Calculated properties

MgCd₂SeTe₂ (#156)
functional: r2SCAN
G_H: 14.57 GPa
Hill-averaged Young's modulus: 39.24 GPa
elastic constant C11: 66.14 GPa
elastic constant C12: 32.74 GPa
elastic constant C13: 29.04 GPa

ordered W₀.₅Mo₀.₅Te₂ (#187)
functional: GLLB-SC
calculated minimum vertical band gap: 1.252 eV

manganese sulfide (#166), +1.6% strain applied along the [0001] axis
functional: PBE+rVV10L+U
magnetization M: 0.00 Bohr magnetons per atom

ordered Sc₀.₅In₀.₅N (#166)
functional: MACE-MPA-0 (machine-learned potential)
bulk modulus K: 169 GPa

HfZrWC (#187)
functional: LAK
remark: doubtful: it includes the strain energy of another functional's geometry
formation energy from the elements: -0.20 eV/atom

Al₂SiO₅ (#15)
functional: r2SCAN
remark: doubtful: it includes the strain energy of another functional's geometry
energy difference ΔE with respect to the P1̄ phase: 83.33 meV per atom

SnPb₃ (#225)
functional: PBE
average volume per atom: 31.2 Å³/atom

Cd₂InSbO₂ (#139)
functional: r2SCAN
density of states within about 0.2 eV of the Fermi energy: 0.122 states/eV per atom

orthorhombic tridymite (SiO2) (C2221), +2.4% biaxial strain in the (001) plane
functional: Tersoff (force field)
total energy per atom referenced to zero strain: 7.987 meV per atom
mean biaxial stress (tension positive): 3.387 GPa

Pb₂TiSnO₆ (#123)
functional: HSE06
calculated minimum vertical band gap: 3.070 eV

Ag₅NiSn₂ (#6), +1% (100) biaxial strain, out-of-plane dimension fixed
functional: PBEsol
density of states within about 0.2 eV of the Fermi energy: 0.386 states/eV per atom
total energy per atom referenced to zero strain: 2.480 meV per atom
mean biaxial stress (tension positive): 2.281 GPa

BaSrNb₂O₆ (#123)
functional: SevenNet-l3i5 (machine-learned potential)
G_H: 72.63 GPa
Hill-averaged Young's modulus: 190.5 GPa
Poisson's ratio from the Hill-averaged bulk and shear moduli: 0.311
longitudinal sound speed in the polycrystalline material: 6.644 km/s
polycrystalline transverse sound velocity: 3.479 km/s
Debye temperature from elastic constants: 480.5 K

Li₇SbO₆ (#146)
functional: PBEsol
formation energy from the elements: -1.93 eV/atom

TaNbVN₃ (#156), +1.5% strain applied along the [0001] axis
functional: LDA
remark: doubtful
density of states within about 0.2 eV of the Fermi energy: 0.112 states/eV per atom

WMoIrO₉ (#99), under 6 GPa
functional: PET-OMAD-S (machine-learned potential)
average volume per atom: 13.2 Å³/atom

ordered Zn₀.₇₅Hg₀.₂₅Te (#160)
functional: rev-vdW-DF2
average volume per atom: 30.6 Å³/atom

SnGeSi₄ (#44), ε_biax = +1.5% in the (001) plane
functional: GFN1-xTB (tight binding)
total energy per atom referenced to zero strain: 3.371 meV per atom
mean biaxial stress (tension positive): 1.481 GPa

CdLaYO₄ (#107)
functional: PBE
average volume per atom: 15.5 Å³/atom

yttrium orthoferrite (#161)
functional: SCAN
maximum local spin moment: 3.962 μ_B

BeZnO₂ (#156)
functional: MACE-MPA-0 (machine-learned potential)
formation energy from the elements: -2.06 eV/atom

wurtzite indium nitride
functional: HSE06
calculated minimum vertical band gap: 0.724 eV
measured: band gap 0.7 eV (300 K, direct)

SnPbSi₆ (#160)
functional: optB88-vdW
average volume per atom: 24.3 Å³/atom

3R-calcium digermanide (#166)
functional: r2SCAN
density of states within about 0.2 eV of the Fermi energy: 0.134 states/eV per atom

wurtzite GaP (P63mc)
functional: PBEsol
bulk modulus K: 87 GPa
measured: GaP (F-43m): bulk modulus 88 GPa (293 K)

Ge₂PBr, isolated sheet, uniaxially strained by +2.4% along a shortest lattice vector, transverse dimensions unchanged
functional: LDA
CBM depth below vacuum: 4.91 eV

Ho₃Co₁₁C₄ (#191)
functional: PBE
unit-cell parameter a: 4.999 Å
length of lattice vector c: 9.511 Å

dititanium carbide (#166)
functional: PBEsol
min. optical phonon freq. at Γ (imag. as negative): 273.0 cm^-1

barium hexafluorostannate (#10)
functional: PBE
m_e*: 0.67 m0

Nb₃W₄Mo (#35)
functional: LAK
density of states within about 0.2 eV of the Fermi energy: 0.606 states/eV per atom

GeZr₂O₆ (#21)
functional: SevenNet-l3i5 (machine-learned potential)
average volume per atom: 23.1 Å³/atom

K₆TiMn₂F₁₈ (#164)
functional: PBE+U
unit-cell parameter a: 10.70 Å
length of lattice vector c: 4.903 Å

Cs₂AuCoF₆ (#225), constrained to the Cs₂AgCoF₆ lattice
functional: PBEsol
density of states within about 0.2 eV of the Fermi energy: 0.984 states/eV per atom
spin polarization P close to the Fermi level: -70.19 %
maximum local spin moment: 2.525 μ_B